First-principles data

formula, symmetry, case, functional, result
Ga2BiSbO8, Immm, -, HISS+SOC, computed direct band gap 3.212 eV; hole effective mass (harmonic mean over directions) 1.304 m₀
tetragonal PbTiO3, P4mm, -1% uniaxial strain along [100], PBEsol, lowest optical phonon frequency at Γ (imaginary shown as negative) 97.03 cm⁻¹
Al2N3Sc, "I-4m2, #119", "ε_[001] = +1%, uniaxial", r2SCAN, mean transverse strain ε_trans -0.372 %
PdAg5, Cmmm, +0.8% biaxial strain in the (100) plane, r2SCAN+D3(BJ)-ATM, DOS within ~0.2 eV of EF 0.246 states/eV per atom; strain energy per atom 0.654 meV/atom; mean in-plane normal stress in the tension-positive convention 0.802 GPa
Al4Cu3Rh, "P4/mmm, #123", -, HSE06, lowest optical phonon frequency at Γ (imaginary shown as negative) 86.59 cm⁻¹
Hf4PtPd, P4/mmm, "+2.4% uniaxial strain along [001], other dimensions held", r2SCAN, DOS within ~0.2 eV of EF 0.581 states/eV per atom; applied uniaxial stress (σ > 0 for tension) 3.857 GPa
AsF4, "P1, #1", at a pressure of 1.5 GPa, r2SCAN+D3(BJ), mean atomic volume 13 A^3/atom
BeCd2Se5Zn2, "Imm2, #44", -, PBEsol, hole effective mass (harmonic mean over directions) 0.231 m₀; Voigt–Reuss–Hill shear modulus 24.16 GPa; E_Hill 64.10 GPa; Poisson's ratio (Voigt–Reuss–Hill average) 0.326; aggregate compressional wave velocity VP 4.162 km s⁻¹